Calculations on TaCl5 adsorbed on a full inhibitor layer of butanethiol (bound by BuSH → C4H9S* + ½ H2; 6.1 per nm²), less one molecule per cell, on bare Cu(111) (1.48 nm² cell) with transition-state theory on r2SCAN+rVV10 (remark: not checked against measurements; with estimated vibrations) yield a kB T² d ln k_des/dT for molecular desorption at 400 °C of 0.61 eV, a log10 of the pre-exponential for desorption of the adsorbed molecule without reaction, in s⁻¹, at 400 °C of 16.7, a log10 of the molecular desorption rate constant in s⁻¹ at 250 °C of 10.8, a log10 of the molecular desorption rate constant in s⁻¹ at 400 °C of 12.1 and a log10 of the molecular desorption rate constant in s⁻¹ at 550 °C of 12.9.

With ωB97M-V with measured sublimation enthalpies, we obtain for the reaction Ir(EtCp)(chd)(g) + 69/2 O3(g) → Ir(s) + 13 CO2(g) + 69/2 O2(g) + 17/2 H2O(g) (chd: 1,3-cyclohexadiene) (remark: this method missed its lab check) a reaction enthalpy at 298 K of -140.01 eV.

Calculations on [Cu(CO₃)(H₂O)₄] dissolved in water (octahedral, doublet, ligand bound by 2 O; ligand, in any protonation state: carbonate) with ωB97M-V/SMD//B3LYP-D4 with 12 explicit outer waters yield a sum of IAO charges on the outer-shell water molecules of 0.05 e.

Calculations on MoTe₂ (2H polytype, P63/mmc) containing 5.4×10²⁰ Re atoms per cm³ on 4.17% of its Mo lattice sites (bulk layered crystal, periodic array of neutral dopants, at the undoped r2SCAN+rVV10 lattice, site symmetry mm2, no spin-orbit coupling) with LAK on r2SCAN+rVV10 geometries (remark: not checked against measurements; another form is close in energy, and other methods may prefer it) yield an energy of the conduction valley at K relative to the band edge (undoped host) of 0.172 eV, a change on doping in the energy of the conduction valley at K relative to the band edge of -0.033 eV, a depth of the valence valley at K below the valence band edge (undoped host) of 0.025 eV and a change on doping in the depth of the valence valley at K below the valence band edge of -0.015 eV.

Calculations on gaseous CrOCl3⁺ (singlet, cation of: trichlorooxochromium) with PBE0-D3(BJ)//ωB97X-D3(BJ) yield a S–T gap E_triplet − E_singlet (without ZPVE) of 1.08 eV.

Calculations on the gas-phase dissociative ionization e⁻ + SnMe3(OSiMe3) → SnMe3 + OSiMe3⁺ (rearranged) + 2 e⁻ with B2GP-PLYP-D3(BJ)//ωB97X-D3(BJ) (remark: not checked against measurements) yield a thermochemical onset at 0 K of 10.35 eV.

Calculations on the reaction SiMe3(NMe2) → SiC5H15N(H)* (in which the surface's O-H bond parts, with what it took from the surface in brackets; SiMe3(NMe2) = (dimethylamino)trimethylsilane) on amorphous Ta2O5 with 4.7 OH per nm² (1.27 nm² cell) with optB88-vdW//r2SCAN+rVV10 (remark: not checked against measurements; one patch of a glass that a learned potential made; the slab has a lower form) yield a ΔE_rxn (separated reactants → adsorbed products) of -1.61 eV.

With rev-vdW-DF2, we obtain for 3-atom Mo nucleus on H-terminated Si(111) (1 H per top Si) (lowest form found, including any reaction with the surface) (remark: the same calculation in r2SCAN+rVV10 missed its lab check; it reacts with the surface, and a lower structure may well be missing) an Eb/n relative to isolated adatoms (positive = attractive) of 1.17 eV, an energy per metal atom referenced to the bulk phase of the metal of 2.34 eV and an Eb/n relative to isolated gas-phase atoms (positive = bound) of 4.42 eV.

Calculations on o-HfO₂ (Pca2₁, polar) with 3.12% of O sites vacant and uncompensated (stress-free, Hf32O62 cell, single domain, axis 1 the long one and 3 along the polarization as counted from fluorite) with PBEsol (remark: not checked against measurements) yield a second-order elastic constant C44 of 90 GPa, a second-order elastic constant C55 of 92 GPa and a second-order elastic constant C66 of 133 GPa.

Calculations on gaseous Ti(NMe2)2 (name: bis(dimethylamido)titanium) with ωB97M-V//ωB97X-D3(BJ) (remark: not checked against measurements; spin-contaminated) yield an EA (vertical) of 0.27 eV.

Calculations on one chlorine atom on suspended defect-free monolayer 1H-WS₂ (where it lands) with HSE06-D3(BJ) on r2SCAN+rVV10 geometries yield a total m_spin of 1 μ_B and a theoretical electronic bandgap at the Gamma point (periodic sheet, 81 atoms) of 1.32 eV.

With rev-vdW-DF2, we obtain for the surface reaction CH₃NC(CH₃)NCH₂_ads → CH₃NC(CH₃)NCH_ads + H_ads on CoAl(110), Al/Co termination (remark: this method missed its lab check) a reaction barrier measured from the adsorbed reactant of 0.24 eV and a saddle-point energy with respect to the gaseous reactant of -2.79 eV.

With r2SCAN+rVV10, we obtain for the reaction Ru(dmbd)(CO)3 → RuC9H10O3* (in which its C bonds to the surface's O; Ru(dmbd)(CO)3 = tricarbonyl(2,3-dimethylbutadiene)ruthenium) on hydroxylated monoclinic ZrO₂ (-111) surface with a bridging OH density of 4.5 nm⁻² (1.33 nm² cell) a net Bader charge of the reacting C atom at the TS of 0.96 e.

With PBEsol on r2SCAN+rVV10 geometries, we obtain for an isolated slab with 6 metal-atom layers built from bulk P21/c ZrO₂ in the (-111) orientation (bare, doped with 2 Y for Zr and 1 O vacancy per 44 Å² cell, dopants in the second cation layer) (remark: the same calculation in r2SCAN+rVV10 missed its lab check) an Y segregation energy relative to the slab centre (negative if favourable) of -0.269 eV per Y.

With r2SCAN-D4//ωB97X-D3(BJ), we obtain for gaseous SiMe2(OH) (name: hydroxodimethylsilicon) (remark: not checked against measurements) a vertical IE of 7.42 eV, an ionization energy (adiabatic) of 6.26 eV, an EA (vertical) of 0.15 eV, an EA_ad of 0.74 eV and an anion vertical electron detachment energy (VEDE) of 1.30 eV.

Calculations on the dissociation of adsorbed HCOO into adsorbed CO₂ and H on Rh(111) with harmonic transition-state theory on rev-vdW-DF2 (remark: this method missed its lab check on barriers) yield a base-10 logarithm of the forward reaction rate constant in s⁻¹ at 200 °C of 5.1, a base-10 logarithm of the forward reaction rate constant in s⁻¹ at 300 °C of 6.5, a base-10 logarithm of the forward reaction rate constant in s⁻¹ at 400 °C of 7.5 and a lg(k_rev/s⁻¹) at 300 °C, site-normalised, unit coverages of 4.5.